Cd in solid solution in titanium carbide (space group Fm-3m, cubic) (chemical-potential range limited by precipitation of the pure elements or by vacancies forming spontaneously, without other compounds as competing phases) was studied in PBEsol on r2SCAN geometries (remark: the same calculation in r2SCAN missed its lab check), where its equilibrium activation energy Q for diffusion via C vacancies in the Ti-rich limit, measured from its lowest-energy site equals 2.97 eV and its Q (V_C mechanism, equilibrium, C-rich, from the most stable site) equals 3.64 eV. Dissolved Co in ZrC (space group Fm-3m) (rich limits set by the pure elements or spontaneous vacancies, ignoring other compounds) was studied in r2SCAN (remark: this method missed its lab check), where its equilibrium activation energy Q for diffusion via C vacancies in the Zr-rich limit, measured from its lowest-energy site equals 2.16 eV and its Q (V_C mechanism, equilibrium, C-rich, from the most stable site) equals 3.96 eV.